First-principles data

Calculations on O vacancy in the vicinity of the a-SiO2/a-Al2O3 interface (2.6 angstroms inside the Al2O3 (amorphous) from interface 1) with r2SCAN (remark: one site in one model; one charge is only metastable; the glass itself may hold the carrier; the same calculation in HSE06 missed its lab check) yield an ε(0/-1) − E_VBM, a-Al2O3 of 5.05 eV and an ε(0/-2) − E_VBM, a-Al2O3 of 4.59 eV.